First-principles data

r2SCAN ΔSCF on r2SCAN+rVV10 geometries gives a C atom (bonded to 3 H and Si; one of 3 alike) of intact adsorbed SiMe3(NMe2) on clean a-Al2O3 slab (adsorbed at a surface density of 0.90 × 10¹⁴ per cm²) (remark: not checked against measurements; one small patch, and a learned potential made the glass; at best metastable, as a reacted form is lower) a C 1s BE shift referenced to C attached to 3 H and one Si in TMSDMA vapor of 0.59 eV, an initial-state C 1s CLS (ref.: C bonded to 3 H and Si in gas-phase DMATMS) of 1.33 eV and a screening part of the carbon 1s core-level shift measured from C with 3 H and one Si as bonded neighbours in SiMe3(NMe2) vapour of -0.74 eV. PBEsol ΔSCF on r2SCAN+rVV10 geometries gives a C atom (in a molecule with no bond to the surface; bonded to 2 H, O and C) of intact adsorbed EtOH on amorphous Si3N4 (NH2: 4.3 nm⁻², NH: 4.3 nm⁻²) (adsorbed at a surface density of 0.86 × 10¹⁴ per cm²) (remark: not checked against measurements; one small patch, and a learned potential made the glass; the surface is metastable, as it has a lower form) a C 1s CLS relative to the free EtOH molecule, C bound to 2 H, O and C of -1.57 eV. HSE06 ΔSCF on r2SCAN+rVV10 geometries gives a C atom (in C13H17HfO; bonded to H, 2 C and Hf; one of 8 alike) of the adsorbed product of the step O-H* + Hf(MeCp)2Me(OMe) → O-Hf(MeCp)2(OMe)* + CH4 on α-cristobalite SiO2(101) surface with 4.9 single silanol groups per nm² (adsorbed at a surface density of 0.61 × 10¹⁴ per cm²) (remark: not checked against measurements; the product may have lower forms) a core-level C 1s binding-energy shift (relative to C bonded to H, 2 C and Hf in gaseous Hf(MeCp)2Me(OMe), a mean over 4 such atoms) of 0.36 eV. PBEsol ΔSCF on r2SCAN+rVV10 geometries predicts that a C atom (bonded to H, N and 2 C; one of 2 alike) of intact adsorbed SiH3(NiPr2) on bare (-111) surface of monoclinic HfO2 (adsorbed at a surface density of 0.76 × 10¹⁴ per cm²) (remark: not checked against measurements; at best metastable, as a reacted form is lower) has a core-level C 1s binding-energy shift (relative to C bonded to H, N and 2 C in gaseous SiH3(NiPr2)) of -0.74 eV. RPBE ΔSCF on r2SCAN+rVV10 geometries predicts that a C atom (bonded to 3 H and C; one of 8 alike) of intact adsorbed Ti(OiPr)4 on bare Mo(110) slab (adsorbed at a surface density of 0.65 × 10¹⁴ per cm²) (remark: not checked against measurements) has a core-level C 1s binding-energy shift (relative to C bonded to 3 H and C in gaseous Ti(OiPr)4, after adding the adsorbate-free surface's work function) of -0.41 eV. HSE06 ΔSCF on r2SCAN+rVV10 geometries predicts that a C atom (in C6H16HfN2; bonded to 3 H and N; one of 2 alike) of the adsorbed product of the step O-H* + O-Hf(NEtMe)3* → (O)2Hf(NEtMe)2* + HNEtMe (earlier: Hf(NEtMe)4 binds at O-H and loses NEtMe as HNEtMe) on Si(100)-(2×1) with one OH and one H coadsorbed on each dimer in a non-alternating arrangement along the row (adsorbed at a surface density of 0.85 × 10¹⁴ per cm²) (remark: not checked against measurements; the surface is metastable, as it has a lower form; the product may have lower forms) has a C 1s CLS referenced to C bonded to 3 H and N in free Hf(NMeEt)4, average of 4 like atoms of -0.46 eV. r2SCAN ΔSCF on r2SCAN+rVV10 geometries gives a C atom (bonded to O and 2 C, and to Ta of the surface; one of 2 alike) of intact adsorbed hexafluoroacetylacetone (enol) on bare Ta(110) slab (adsorbed at a surface density of 0.81 × 10¹⁴ per cm²) (remark: not checked against measurements) a core-level C 1s binding-energy shift (relative to C bonded to O and 2 C in gaseous Hhfac, a mean over 2 such atoms, after adding the adsorbate-free surface's work function) of -3.63 eV, an initial-state part of the C 1s shift (relative to C bonded to O and 2 C in gaseous Hhfac, a mean over 2 such atoms, after adding the adsorbate-free surface's work function) of -0.68 eV and a final-state (screening) part of the C 1s shift (relative to C bonded to O and 2 C in gaseous Hhfac, a mean over 2 such atoms, after adding the adsorbate-free surface's work function) of -2.95 eV. PBEsol ΔSCF on r2SCAN+rVV10 geometries gives a C atom (in CH3; bonded to 3 H, and to 3 Cu of the surface) of the adsorbed product of the step Pt(MeCp)Me3 → Pt(MeCp)Me2* + Me* on bare Cu(111) slab (adsorbed at a surface density of 1.14 × 10¹⁴ per cm²) (remark: not checked against measurements; the product may have lower forms) a core-level C 1s binding-energy shift (relative to C bonded to 3 H and C in gaseous Pt(MeCp)Me3, after adding the adsorbate-free surface's work function) of -1.99 eV. PBEsol ΔSCF on r2SCAN+rVV10 geometries predicts that a C atom (in C4F3; bonded to F and C, and to N of the surface) of reacted hexafluorobutadiene (split into 3 × F (on Al) and C4F3 (on Al and N)) on clean AlN(10-10) surface (adsorbed at a surface density of 1.08 × 10¹⁴ per cm²) (remark: not checked against measurements; other products may be lower; less sure, as electrons probably drifted into a level that the hole pulls down) has a C 1s binding energy minus that of C bonded to 2 F and C in gaseous C4F6 of -2.78 eV.